Formula; Space group; System; Theory; Remark; E_form at the VBM (q = +3) [eV]
alpha-aluminum trifluoride; R-3c, No. 167; interstitial cobalt atom (Co_{i}), with the pure elements as reservoirs; HSE06; "a lower state may be missing; the guest may have taken a host atom's site; a hybrid suits this metal reservoir poorly; not checked against measurements"; -8.94